{"compound": "Nb6InBi (100)", "space_group": "Pm-3, no. 200", "method": "r²SCAN", "r2SCAN E_ads(H2O, molecular) [eV]": -0.93}
{"compound": "La5RhSb2 (011)", "space_group": "Pnma, no. 62", "method": "r²SCAN", "r2SCAN E_ads(H2O, molecular) [eV]": -0.83}
{"compound": "rock-salt TiC", "space_group": "Fm-3m", "system": "(100) surface", "method": "r²SCAN", "r2SCAN E_ads(H2O, molecular) [eV]": -0.57}
{"compound": "MoSi2-type Hf2Cu", "space_group": "I4/mmm", "system": "(110) surface", "method": "r²SCAN", "r2SCAN E_ads(H2O, molecular) [eV]": -1.10}
{"compound": "Cu5Sn2S7 (421)", "space_group": "C2, no. 5", "method": "r²SCAN", "r2SCAN E_ads(H2O, molecular) [eV]": -1.17}
{"compound": "rocksalt InSe (111)", "space_group": "Fm-3m, no. 225", "method": "r²SCAN", "r2SCAN E_ads(H2O, molecular) [eV]": -0.40}
{"compound": "Hf5Ge2Si2", "space_group": "Pnma", "system": "(010) surface", "method": "r²SCAN", "r2SCAN E_ads(H2O, molecular) [eV]": -1.19}
{"compound": "UFeIr2 (111)", "space_group": "P4/mmm, no. 123", "method": "r²SCAN", "r2SCAN E_ads(H2O, molecular) [eV]": -0.82}
{"compound": "YFe4Al8 (110)", "space_group": "I4/mmm, no. 139", "method": "r²SCAN", "r2SCAN E_ads(H2O, molecular) [eV]": -0.71}
{"compound": "MgZrAg", "space_group": "P4/nmm", "system": "(001) surface", "method": "r²SCAN", "r2SCAN E_ads(H2O, molecular) [eV]": -0.62}
{"compound": "Nb7B4C4", "space_group": "Immm", "system": "(001) surface", "method": "r²SCAN", "r2SCAN E_ads(H2O, molecular) [eV]": -0.59}
{"compound": "Nb6Co16Ge7", "space_group": "Fm-3m", "system": "(111) surface", "method": "r²SCAN", "r2SCAN E_ads(H2O, molecular) [eV]": -0.92}
{"compound": "FeGa4", "space_group": "Im-3m", "system": "(110) surface", "method": "r²SCAN", "r2SCAN E_ads(H2O, molecular) [eV]": -0.32}
{"compound": "face-centered cubic Li (100)", "method": "r²SCAN", "r2SCAN E_ads(H2O, molecular) [eV]": -0.66}
{"compound": "Ti3C2P (10-10)", "space_group": "P6_3/mmc, no. 194", "method": "r²SCAN", "r2SCAN E_ads(H2O, molecular) [eV]": -0.85}
{"compound": "Ti2ZnGa3 (131)", "space_group": "Cmmm, no. 65", "method": "r²SCAN", "r2SCAN E_ads(H2O, molecular) [eV]": -0.76}
{"compound": "Nb5Si3B (10-10)", "space_group": "P6_3/mcm, no. 193", "method": "r²SCAN", "r2SCAN E_ads(H2O, molecular) [eV]": -0.85}
{"compound": "NiAs-type PtBi", "space_group": "P63/mmc", "system": "(11-20) surface", "method": "r²SCAN", "r2SCAN E_ads(H2O, molecular) [eV]": -0.27}
{"compound": "Ca3Au4Ga4", "space_group": "Immm", "system": "(011) surface", "method": "r²SCAN", "r2SCAN E_ads(H2O, molecular) [eV]": -0.98}
{"compound": "Hf4NiSi", "space_group": "P4/mcc", "system": "(211) surface", "method": "r²SCAN", "r2SCAN E_ads(H2O, molecular) [eV]": -1.17}
{"compound": "TiNiSi-type LaPtSn (101)", "method": "r²SCAN", "r2SCAN E_ads(H2O, molecular) [eV]": -0.96}
{"compound": "Cu5As2 (110)", "space_group": "Ibam, no. 72", "method": "r²SCAN", "r2SCAN E_ads(H2O, molecular) [eV]": -0.57}
{"compound": "TiMo3As4 (011)", "space_group": "Pm, no. 6", "method": "r²SCAN", "r2SCAN E_ads(H2O, molecular) [eV]": -0.97}
{"compound": "Be (0001)", "space_group": "P6_3/mmc, no. 194", "method": "r²SCAN", "r2SCAN E_ads(H2O, molecular) [eV]": -0.17}
{"compound": "Mn2ZnN (001)", "space_group": "Cmcm, no. 63", "method": "r²SCAN", "r2SCAN E_ads(H2O, molecular) [eV]": -0.45}